Simulation summary

- Ag-Pt compound Ag3Pt5 (Amm2, No. 38): PBEsol G_VRH 57.51 GPa, modulus of elasticity (Hill average) 158.1 GPa, isotropic Poisson ratio (VRH) 0.374, polycrystalline longitudinal sound velocity 4.068 km/s, isotropic aggregate V_S 1.822 km/s, Debye temperature from elastic wave velocities 245.1 K
- Ca-Eu-Zn-Ga compound CaEu5Zn4Ga2 (I4/mmm, No. 139): PET-OMat-S (machine-learned potential) G_VRH 23.42 GPa, modulus of elasticity (Hill average) 56.82 GPa, highest phonon frequency at q = 0 for the cell used in the calculation 155.7 cm^-1, excess enthalpy over a mechanical mixture of P4/mmm Ca3Zn2Ga and P4/mmm Eu3Zn2Ga 0.426 meV/atom, isotropic Poisson ratio (VRH) 0.213, polycrystalline longitudinal sound velocity 3.185 km/s
- CsKSb2SSe3 (P1): LDA G_VRH 6.60 GPa, modulus of elasticity (Hill average) 17.30 GPa, highest phonon frequency at q = 0 for the cell used in the calculation 312.6 cm^-1, isotropic Poisson ratio (VRH) 0.310, polycrystalline longitudinal sound velocity 2.372 km/s, isotropic aggregate V_S 1.243 km/s
- ordered In0.625Ga0.375Sb (R3m, No. 160): PET-OMAD-S (machine-learned potential) G_VRH 22.30 GPa, modulus of elasticity (Hill average) 57.22 GPa, elastic stiffness constant C11 77.60 GPa, elastic stiffness constant C12 28.30 GPa, elastic stiffness constant C13 25.38 GPa, elastic stiffness constant C33 82.37 GPa